Simulation summary

clean Ru(0001), tetrakis(dimethylamido)titanium adsorbed on a full inhibitor layer of (dimethylamino)trimethylsilane (bound by SiMe3(NMe2) → SiC5H14N* + ½ H2; 1.9 per nm²), less one molecule per cell,, in-plane cell area 1.57 nm² by transition-state theory on r2SCAN+rVV10 (remark: not checked against measurements; with estimated vibrations) => Arrhenius desorption activation energy of the intact molecule at 250 °C 2.08 eV, log₁₀ of the Arrhenius prefactor for desorption of the intact molecule, in s⁻¹, at 250 °C 23.8, log10[k_des,mol (s⁻¹)] at 150 °C -1.0, log10[k_des,mol (s⁻¹)] at 250 °C 3.8, log10[k_des,mol (s⁻¹)] at 350 °C 7.0
methylated amorphous SiO2 with 2.8 Si-CH3/nm² and 1.4 OH/nm² (model of SiOCH), AlCl3 adsorbed, in-plane cell area 1.45 nm² by transition-state theory on rev-vdW-DF2//r2SCAN+rVV10 (remark: not checked against measurements; one patch of a glass that a learned potential made; the slab may have a lower form) => Arrhenius desorption activation energy of the intact molecule at 250 °C 1.12 eV, log10[k_des,mol (s⁻¹)] at 150 °C 3.6, log10[k_des,mol (s⁻¹)] at 250 °C 6.2, log10[k_des,mol (s⁻¹)] at 350 °C 7.9, log10[k_des,mol (s⁻¹)] at 450 °C 9.1
clean Mo(110), tricarbonyl(trimethylenemethane)ruthenium adsorbed on a full inhibitor layer of acetylacetone (enol) (bound by Hacac → C5H7O2* + ½ H2; 3.3 per nm²), less one molecule per cell,, in-plane cell area 1.54 nm² by transition-state theory on optB88-vdW//r2SCAN+rVV10 (remark: not checked against measurements; it binds more strongly between the inhibitors; rates may be too high at low temperature; with estimated vibrations) => Arrhenius desorption activation energy of the intact molecule at 250 °C 0.89 eV, log10[k_des,mol (s⁻¹)] at 150 °C 9.3, log10[k_des,mol (s⁻¹)] at 250 °C 11.4, log10[k_des,mol (s⁻¹)] at 350 °C 12.8
a-HfO2 slab with 6.7 surface OH per nm², butyl(dimethylamino)dimethylsilane adsorbed, in-plane cell area 1.19 nm² by transition-state theory on ωB97M-V//r2SCAN+rVV10 (remark: not checked against measurements; crowded by its periodic images; one patch of a glass that a learned potential made) => Arrhenius desorption activation energy of the intact molecule at 250 °C 1.47 eV, log10[k_des,mol (s⁻¹)] at 150 °C 2.8, log10[k_des,mol (s⁻¹)] at 250 °C 6.2, log10[k_des,mol (s⁻¹)] at 350 °C 8.4, log10[k_des,mol (s⁻¹)] at 450 °C 10.1
clean TiN(100) surface, MoF6 adsorbed on a full inhibitor layer of acetic acid (bound by AcOH → C2H3O2* + ½ H2; 5.6 per nm²), less one molecule per cell,, in-plane cell area 1.78 nm² by transition-state theory on rev-vdW-DF2//r2SCAN+rVV10 (remark: not checked against measurements; with estimated vibrations) => Arrhenius desorption activation energy of the intact molecule at 400 °C 2.97 eV, log10[k_des,mol (s⁻¹)] at 250 °C -10.9, log10[k_des,mol (s⁻¹)] at 400 °C -4.5, log10[k_des,mol (s⁻¹)] at 550 °C -0.4
clean W(110), methoxo(methyl)bis(methylcyclopentadienyl)hafnium adsorbed on a full inhibitor layer of 3-hexyne (bound by hexyne → C6H9* + ½ H2; 3.4 per nm²), less one molecule per cell,, in-plane cell area 1.48 nm² by transition-state theory on rev-vdW-DF2//r2SCAN+rVV10 (remark: not checked against measurements; with estimated vibrations) => Arrhenius desorption activation energy of the intact molecule at 250 °C 0.71 eV, log10[k_des,mol (s⁻¹)] at 150 °C 10.2, log10[k_des,mol (s⁻¹)] at 250 °C 11.9, log10[k_des,mol (s⁻¹)] at 350 °C 13.0
β-Si3N4(0001) with 6.0 OH and 6.0 NH per nm², dichlorobis(cyclopentadienyl)hafnium adsorbed, 1.50 nm² cell by transition-state theory on optB88-vdW//r2SCAN+rVV10 (remark: not checked against measurements; the slab has a lower form) => Arrhenius desorption activation energy of the intact molecule at 250 °C 0.78 eV, log10[k_des,mol (s⁻¹)] at 150 °C 8.5, log10[k_des,mol (s⁻¹)] at 250 °C 10.3, log10[k_des,mol (s⁻¹)] at 350 °C 11.5, log10[k_des,mol (s⁻¹)] at 450 °C 12.3
a-Al2O3 slab with 7.2 surface OH per nm², isopropoxodimethylaluminium adsorbed on a full inhibitor layer of acetic acid (bound by AcOH + OH* → C2H3O2* + H2O; 5.4 per nm²), less one molecule per cell,, in-plane cell area 1.11 nm² by transition-state theory on optB88-vdW//r2SCAN+rVV10 (remark: not checked against measurements; one patch of a glass that a learned potential made; the reference layer relaxed to a lower form; the slab has a lower form; with estimated vibrations) => Arrhenius desorption activation energy of the intact molecule at 250 °C 1.65 eV, log10[k_des,mol (s⁻¹)] at 150 °C 1.8, log10[k_des,mol (s⁻¹)] at 250 °C 5.6, log10[k_des,mol (s⁻¹)] at 350 °C 8.1